Calculated properties

BEEF-vdW run on Au5Al (space group P-62m) finished: density of states within about 0.4 eV of the Fermi level = 0.294 states/eV per atom
HSE12s run on TiNb4TaC6 (space group P1) finished: density of states within about 0.4 eV of the Fermi level = 0.273 states/eV per atom
GFN1-xTB (tight binding) run on SnSi4Ge5 (space group R3m), neutral Ge monovacancy (site 2 of 5), 30-atom supercell finished: density of states within about 0.4 eV of the Fermi level = 0.302 states/eV per atom
DFT-LDA run on Ga3Al3N4P2 (space group P3m1), neutral Ga antisite on the P site (site 1 of 2), 36-atom supercell finished: density of states within about 0.4 eV of the Fermi level = 0.088 states/eV per atom
HSE06 hybrid DFT run on Ca2Au3InAl4 (space group P-4m2) finished: density of states within about 0.4 eV of the Fermi level = 0.355 states/eV per atom
DFT (PBEsol) run on CrRh3 (space group Pm-3m), vanadium substituting for Cr, 1-in-8 replacement finished: density of states within about 0.4 eV of the Fermi level = 0.986 states/eV per atom, spin polarisation near the Fermi level = 32.07 %, net spin moment of the cell = 8.555 μB, largest spin moment on one atom = 1.784 μB
r2SCAN+SOC run on U2CrN3 (space group Immm) (remark: doubtful) finished: density of states within about 0.4 eV of the Fermi level = 0.828 states/eV per atom, largest spin moment on one atom = 1.628 μB, largest orbital moment on one atom, in size = 0.964 μB
r2SCAN meta-GGA run on CaF2-type cobalt disilicide, Be substituting for Si, 1-in-32 replacement finished: density of states within about 0.4 eV of the Fermi level = 0.394 states/eV per atom
HISS run on Zr3V2C5 (space group C2/m), neutral Zr monovacancy (site 2 of 2), 30-atom supercell finished: density of states within about 0.4 eV of the Fermi level = 0.162 states/eV per atom
r2SCAN+SOC run on ScZrRh2 (space group P4/mmm), Ti substituting for Sc, 1-in-8 replacement finished: density of states within about 0.4 eV of the Fermi level = 0.760 states/eV per atom
r2SCAN meta-GGA run on RuNi6Zn (space group P4/mmm), neutral H interstitial, 32-atom cell finished: density of states within about 0.4 eV of the Fermi level = 1.259 states/eV per atom
DFT-LDA run on Ta10W (space group C2/m) finished: density of states within about 0.4 eV of the Fermi level = 1.234 states/eV per atom